DFT results

* bare Mo(110), surface Mo atom (bonded to H and 10 Mo, and to 2 C and Ru of the adsorbate; 0.3 Å above the adsorbate-free surface's top heavy atom) beside intact adsorbed RuCpEt(CO)2, coverage 0.89 per nm²: PBEsol ΔSCF on r2SCAN+rVV10 geometries (remark: its lab check passed, but had no case like this) binding energy of the Mo 3d5/2 photoemission line (zero at the Fermi level, calibrated using one measured line) 228.10 eV, ΔEB(Mo 3d5/2) relative to the substrate line 0.20 eV
* adsorbate-free W(110), Mo atom (in Cl2Mo; bonded to 2 Cl, and to 4 W of the surface) of reacted MoCl5 (split into Cl2Mo (on W) and 3 × Cl (on W)), θ = 0.88 nm⁻²: r2SCAN ΔSCF on r2SCAN+rVV10 geometries (remark: its lab check passed, but had no case like this; its calibration, in a metal, may not carry over; other products may be lower; less sure for a transition metal in a compound) binding energy of the Mo 3d5/2 photoemission line (zero at the Fermi level, calibrated using one measured line) 227.59 eV
* β-Si3N4(0001) termination carrying 6.0 NH2 + 6.0 NH per nm², Mo atom (in F4H2MoN; bonded to 4 F and N, and to N of the surface) of the adsorbed product of the step N-MoF5* + NH3 → N-MoF4(NH2)* + HF (earlier: MoF6 binds at N-H and loses F as HF), θ = 0.67 nm⁻²: HSE06 ΔSCF on r2SCAN+rVV10 geometries (remark: its lab check passed, but had no case like this; its calibration, in a metal, may not carry over; the product may have lower forms; less sure, as electrons probably drifted into a level that the hole pulls down; functionals disagree widely; less sure for a transition metal in a compound) Mo 3d5/2 BE (vs. E_vac of the adsorbate-free surface, one-point calibration to experiment) 236.61 eV
* adsorbate-free Ir(111), Mo atom (bonded to 6 C, and to 2 Ir of the surface) of intact adsorbed Mo(CO)6, θ = 0.98 nm⁻²: RPBE ΔSCF on r2SCAN+rVV10 geometries (remark: its lab check passed, but had no case like this; its calibration, in a metal, may not carry over; at best metastable, as a reacted form is lower; less sure for a transition metal in a compound) binding energy of the Mo 3d5/2 photoemission line (zero at the Fermi level, calibrated using one measured line) 227.70 eV
* bare C54-phase TiSi2(001), Mo atom (bonded to 6 F, and to 2 Si of the surface) of intact adsorbed MoF6, θ = 0.64 nm⁻²: RPBE ΔSCF on r2SCAN+rVV10 geometries (remark: its lab check passed, but had no case like this; the thin slab distorts; the surface is metastable, as it has a lower form; partly dissociated, with a bond stretched by over 18%; its calibration, in a metal, may not carry over; at best metastable, as a reacted form is lower; a bond of the surface opens; less sure for a transition metal in a compound) binding energy of the Mo 3d5/2 photoemission line (zero at the Fermi level, calibrated using one measured line) 229.09 eV
* adsorbate-free Co(0001), Mo atom (in ClMoO2; bonded to 2 O and Cl, and to 2 Co of the surface) of reacted MoO2Cl2 (split into ClMoO2 (on Co) and Cl (on Co)), θ = 1.19 nm⁻²: PBEsol ΔSCF on r2SCAN+rVV10 geometries (remark: its lab check passed, but had no case like this; its calibration, in a metal, may not carry over; other products may be lower; less sure for a transition metal in a compound) binding energy of the Mo 3d5/2 photoemission line (zero at the Fermi level, calibrated using one measured line) 229.10 eV
* amorphous Al2O3 capacitor with Mo(110) electrodes and 6.2 excess O atoms per nm², Mo atom (bonded to 1 H at 1.89 Å, 1 O at 2.14 Å and 6 Mo at 2.61 to 3.21 Å; bonded to the added H; in the electrode's outer plane) at interstitial H (1.1 Å outside the electrode's outer plane) in a stack: r2SCAN ΔSCF (remark: atoms' shifts narrowly missed their lab check; one small model of the interface; the stack has a lower, rebuilt form) molybdenum 3d5/2 photoelectron binding energy Eb below the Fermi level, calibrated to one experimental reference line 228.19 eV, EB(Mo 3d) − mean EB(Mo 3d, defect-free electrode interior) 0.12 eV
* adsorbate-free Ru(0001), Mo atom (in Cl2MoO; bonded to O and 2 Cl, and to 2 Ru of the surface) of the adsorbed product of the step MoO2Cl2 → MoOCl2* + O*, θ = 0.99 nm⁻²: RPBE ΔSCF on r2SCAN+rVV10 geometries (remark: its lab check passed, but had no case like this; its calibration, in a metal, may not carry over; the product may have lower forms; less sure for a transition metal in a compound) binding energy of the Mo 3d5/2 photoemission line (zero at the Fermi level, calibrated using one measured line) 228.89 eV